{"formula": "ordered Ga0.75Al0.25P", "sg": "P-43m, no. 215", "case": "Li at an interstitial site (Li_i), chemically ordered alloy, elemental reservoirs (Δμi = 0 for all species)", "xc": "HSE06", "remark": "a lower state may be missing; not checked against measurements", "midgap formation energy [eV]": -0.27, "q minimizing the formation energy E_f(q) at EF = Eg/2 above the VBM [e]": 1, "E_f(q = +1, EF = E_VBM) [eV]": -1.41}
{"formula": "rhombohedral BTO", "case": "Ru incorporated on the Ba sublattice (RuBa), best-case growth conditions for incorporation, μ_Ru = 0 eV and μ_Ba = -5.1 eV with the elemental standard states as zero", "xc": "r²SCAN with HSE06 band edges", "remark": "not checked against measurements", "midgap formation energy [eV]": 2.31}
{"formula": "trigonal LN", "case": "Rh incorporated on the Li sublattice (RhLi), using elemental reference phases for the atomic chemical potentials", "xc": "rev-vdW-DF2 with HSE06 band edges", "remark": "not checked against measurements", "midgap formation energy [eV]": 2.85, "q minimizing the formation energy E_f(q) at EF = Eg/2 above the VBM [e]": 2}
{"formula": "2H-molybdenum ditelluride", "sg": "P63/mmc, no. 194", "case": "Pd at an interstitial site (Pd_i), using elemental reference phases for the atomic chemical potentials", "xc": "rev-vdW-DF2 with HSE06 band edges", "remark": "a lower state may be missing; not checked against measurements", "midgap formation energy [eV]": 0.77, "q minimizing the formation energy E_f(q) at EF = Eg/2 above the VBM [e]": 0.00}
{"formula": "ordered AlSb0.75As0.25", "sg": "P-43m, no. 215", "case": "Si incorporated on the Al sublattice (SiAl), chemically ordered alloy, elemental reservoirs (Δμi = 0 for all species)", "xc": "r²SCAN+rVV10 with HSE06 band edges", "remark": "not checked against measurements", "midgap formation energy [eV]": 1.19, "q minimizing the formation energy E_f(q) at EF = Eg/2 above the VBM [e]": 1}
{"formula": "wurtzite cadmium selenide", "case": "Pd incorporated on the Cd sublattice (PdCd), using elemental reference phases for the atomic chemical potentials", "xc": "r²SCAN+rVV10 with HSE06 band edges", "remark": "not checked against measurements", "midgap formation energy [eV]": 2.43, "q minimizing the formation energy E_f(q) at EF = Eg/2 above the VBM [e]": 0.00}
{"formula": "luzonite Ga0.75Al0.25As", "case": "Re incorporated on the Al sublattice (ReAl), chemically ordered alloy, elemental reservoirs (Δμi = 0 for all species)", "xc": "rev-vdW-DF2 with HSE06 band edges", "remark": "not checked against measurements", "midgap formation energy [eV]": 3.52, "q minimizing the formation energy E_f(q) at EF = Eg/2 above the VBM [e]": 0.00}
{"formula": "rhombohedral LaAlO3", "sg": "R-3c", "case": "Pd on Al's site, with the pure elements as reservoirs", "xc": "rev-vdW-DF2 with HSE06 band edges", "remark": "not checked against measurements", "midgap formation energy [eV]": 8.35, "q minimizing the formation energy E_f(q) at EF = Eg/2 above the VBM [e]": 1}
{"formula": "B3 aluminium phosphide", "case": "Mn at an interstitial site (Mn_i), using elemental reference phases for the atomic chemical potentials", "xc": "r²SCAN with HSE06 band edges", "remark": "a lower state may be missing; not checked against measurements", "midgap formation energy [eV]": 1.06, "q minimizing the formation energy E_f(q) at EF = Eg/2 above the VBM [e]": 2}
{"formula": "quartz-type germanium(IV) oxide", "case": "gadolinium-for-germanium substitution, μ_i = μ_i(pure element) for every species", "xc": "HSE06", "remark": "the guest's 4f shell is frozen; not checked against measurements", "midgap formation energy [eV]": -1.56, "q minimizing the formation energy E_f(q) at EF = Eg/2 above the VBM [e]": -1, "E_f(q = +3, EF = E_VBM) [eV]": -5.21, "E_f(q = +2, EF = E_VBM) [eV]": -4.54, "E_f(q = +1, EF = E_VBM) [eV]": -2.77, "E_f(q = -1, EF = E_VBM) [eV]": 1.23}
{"formula": "ordered GeSe0.75S0.25", "sg": "P-1, no. 2", "case": "Ru at an interstitial site (Ru_i), chemically ordered alloy, elemental reservoirs (Δμi = 0 for all species)", "xc": "HSE06", "remark": "a lower state may be missing; a hybrid suits this metal reservoir poorly; not checked against measurements", "midgap formation energy [eV]": 0.78, "q minimizing the formation energy E_f(q) at EF = Eg/2 above the VBM [e]": 0.00, "E_f(q = +2, EF = E_VBM) [eV]": -0.47, "E_f(q = +1, EF = E_VBM) [eV]": 0.13, "E_f(q = 0, EF = E_VBM) [eV]": 0.78, "E_f(q = -1, EF = E_VBM) [eV]": 1.61}
{"formula": "hafnium orthosilicate", "sg": "I41/amd, no. 141", "case": "Br incorporated on the O sublattice (BrO), using elemental reference phases for the atomic chemical potentials", "xc": "HSE06", "remark": "not checked against measurements", "midgap formation energy [eV]": 6.95, "q minimizing the formation energy E_f(q) at EF = Eg/2 above the VBM [e]": 1, "E_f(q = +1, EF = E_VBM) [eV]": 3.33, "E_f(q = -1, EF = E_VBM) [eV]": 13.27}